Calculated properties

crystal; symmetry; case; method; remark; result
hexagonal TiNiGe; P-62m; pressure: 10 GPa; DFT-PBEsol; -; theoretical band gap 0.00 eV
monoclinic BiAs3Se6; P21/m; -1.5% biaxial strain parallel to (001); evGW0@r²SCAN; -; theoretical band gap 1.00 eV
rhombohedral NiGeO3; R-3; ordering with R-3 symmetry, 62% of pairs unlike; PET-OMat-S (machine-learned potential); not the ground state; "elastic constant C44 54.97 GPa; highest zone-centre vibration of the computed cell 707.5 cm⁻¹; energy relative to the R-3 order with 25% unlike pairs 149.7 meV/atom; Poisson's ratio (Hill average) 0.345; longitudinal speed of sound in a polycrystal 6.316 km/s; transverse speed of sound in a polycrystal 3.071 km/s"
tetragonal BaInAlO4; I4mm; -; DFT (r2SCAN); -; hole mass (harmonic mean over directions) 1.505 m_e
triclinic PbTaNbO6; P-1; ordering with P-1 symmetry, 67% of pairs unlike; hybrid DFT (HSE06); -; "density 7.150 g/cm³; mean distance to the nearest neighbour 1.942 Å; lattice constant a 5.368 Å; lattice constant b 7.441 Å; lattice constant c 7.652 Å"
cubic Cs3SO4H; P-43m; +2% [111] uniaxial strain, lateral dimensions fixed; TASK; -; electron effective mass 0.62 m_e
monoclinic C6H4N2O4; P21/c; pressure: 1.5 GPa; r²SCAN+D4; -; electron effective mass 2.36 m_e
hexagonal HfCr2AlC2; P63/mmc; -; AM05; -; "density of states within about 0.4 eV of the Fermi level 0.664 states/eV per atom; spin polarisation near the Fermi level 30.95 %; largest spin moment on one atom 1.446 μB"